{"formula": "RbKAu₂S₂ (rubidium potassium gold sulfide)", "sg": "No. 38", "xc": "DFT-PBEsol", "low-frequency dielectric constant": 10}
{"formula": "MgNi5P2", "sg": "Immm", "case": "(010) surface, 9.6 Å film", "xc": "DFT-r2SCAN", "work function [eV]": 4.1}
{"formula": "Ti-Pt-Ga compound Ti₃Pt₂Ga", "sg": "No. 123", "case": "Ge_Ga center, 1 out of 4", "xc": "DFT-PBEsol", "energy of substitution [eV]": -0.1}
{"formula": "TaFePt14", "sg": "P4/mmm", "xc": "DFT-HSE06", "maximum atom-resolved spin moment [Bohr magnetons]": 3.846}
{"formula": "MgZn₃SeTe₃(010) slab", "sg": "No. 8", "case": "10.7 Å thick film", "xc": "DFT-r2SCAN", "VBM depth below vacuum [eV]": 5.7}
{"formula": "Ca-Sc-Pt-Al compound CaScPt₂Al", "sg": "No. 119", "case": "(100) slab, 10.4 Å thick film", "xc": "DFT-r2SCAN", "work function [eV]": 3.5}
{"formula": "Ba₂IrCuS₄O₂", "sg": "No. 12", "xc": "DFT (LDA)", "remark": "doubtful: it includes the strain energy of another functional's geometry", "mixing enthalpy with respect to I4/m Ba₂IrCuO₆ and I4/m Ba₂IrCuS₆ [meV per atom]": 38.29}
{"formula": "Sb₂S₂Te", "sg": "No. 160", "case": "2D sheet, 1-layer", "xc": "SevenNet-0+D3(BJ) (machine-learned potential)", "ΔE_f [eV atom⁻¹]": -0.2}